{"formula": "ZnO (space group P63mc) doped with 1.2×10²¹ cm⁻³ Br (2.78% of the O sublattice)", "case": "periodic dopants in charge state q = 0, undoped lattice parameters from r2SCAN, w/o SOC", "xc": "LAK on r²SCAN geometries", "remark": "the same calculation in HSE06 missed its lab check", "Fermi level above the valence band edge [eV]": 2.662, "rise of the absorption edge [eV]": 1.335, "optical effective mass of the electrons [m_e]": 0.468, "unscreened plasma energy [eV]": 1.86}
{"formula": "SiGe (F-43m) with Sb on 3.7% of the Si sites (8.7×10²⁰ cm⁻³)", "case": "ordered alloy, periodic array of neutral dopants, at the undoped r2SCAN lattice, no spin-orbit coupling", "xc": "TASK on r²SCAN geometries", "remark": "the same calculation in HSE06 missed its lab check", "Fermi level above the valence band edge [eV]": 1.336, "optical effective mass of the electrons [m_e]": 0.364, "unscreened plasma energy [eV]": 1.81}
{"formula": "Ge (Fd-3m) with P on 1.85% of the Ge sites (8.1×10²⁰ cm⁻³)", "case": "periodic array of neutral dopants, at the undoped r2SCAN lattice, no spin-orbit coupling, conduction band edge taken at L", "xc": "LAK on r²SCAN geometries", "remark": "the same calculation in HSE06 missed its lab check; the Fermi level is uncertain; the sampled k-points may miss some valleys", "Fermi level above the valence band edge [eV]": 1.105, "rise of the absorption edge [eV]": 0.348}
{"formula": "crystalline InGaZnO4 (R3m) containing 7.7×10²⁰ cm⁻³ of substitutional Ge on 6.25% of the In positions", "case": "ordered uncharged dopants in a crystal with separate gallium and zinc layers, r2SCAN-optimized lattice of the undoped material, spin-orbit effects ignored", "xc": "LAK on r²SCAN geometries", "remark": "the same calculation in HSE06 missed its lab check", "Fermi level above the valence band edge [eV]": 2.844, "rise of the absorption edge [eV]": 0.874, "optical effective mass of the electrons [m_e]": 0.399, "unscreened plasma energy [eV]": 1.63}
{"formula": "Ga-substituted ZnO (P63mc, Zn-site dopant fraction 1.39%, dopant density 5.9×10²⁰ cm⁻³)", "case": "periodic dopants in charge state q = 0, undoped lattice parameters from r2SCAN, w/o SOC", "xc": "LAK on r²SCAN geometries", "remark": "the same calculation in HSE06 missed its lab check", "Fermi level above the valence band edge [eV]": 2.273, "rise of the absorption edge [eV]": 0.899, "optical effective mass of the electrons [m_e]": 0.398, "unscreened plasma energy [eV]": 1.43}
{"formula": "bulk SnO2 (P42/mnm) in which W substitutes for 4.17 mol% of the Sn (dopant density 1.1×10²¹ cm⁻³)", "case": "periodic dopants in charge state q = 0, undoped lattice parameters from r2SCAN, w/o SOC", "xc": "TASK on r²SCAN geometries", "remark": "the same calculation in HSE06 missed its lab check; dopant states pin the Fermi level, so the carrier count is an estimate", "Fermi level above the valence band edge [eV]": 3.488, "rise of the absorption edge [eV]": 0.951, "optical effective mass of the electrons [m_e]": 0.362, "unscreened plasma energy [eV]": 1.37}
{"formula": "heavily silicon-doped InP (F-43m, 1.2×10²¹ dopant atoms/cm³ on 6.25% of the indium sites)", "case": "ordered neutral dopants, r2SCAN+rVV10 lattice parameters of the pristine host, spin-orbit coupling neglected", "xc": "LAK on r²SCAN geometries", "remark": "the same calculation in HSE06 missed its lab check; the sampled k-points may miss some valleys", "Fermi level above the valence band edge [eV]": 2.293, "rise of the absorption edge [eV]": 0.793}
{"formula": "antimony-doped germanium (Fd-3m) with a substitutional dopant concentration of 6.8×10²⁰ cm⁻³ (1.56 at.%)", "case": "periodic charge-neutral doping, pristine r2SCAN lattice constants, SOC not included, using the L-valley conduction band edge", "xc": "HSE06 on r²SCAN geometries", "remark": "this method missed its lab check; the sampled k-points may miss some valleys", "Fermi level above the valence band edge [eV]": 1.117, "rise of the absorption edge [eV]": 0.443, "optical effective mass of the electrons [m_e]": 0.166, "unscreened plasma energy [eV]": 2.38}
{"formula": "zirconium-doped R3m InGaZnO4 with a dopant concentration of 1.4×10²¹ cm⁻³ (11.1% of the indium sites)", "case": "ordered uncharged dopants in a crystal with separate gallium and zinc layers, r2SCAN-optimized lattice of the undoped material, spin-orbit effects ignored", "xc": "DFT-r2SCAN", "remark": "the same calculation in HSE06 missed its lab check", "Fermi level above the valence band edge [eV]": 3.103, "rise of the absorption edge [eV]": 1.366, "optical effective mass of the electrons [m_e]": 0.482, "unscreened plasma energy [eV]": 1.97}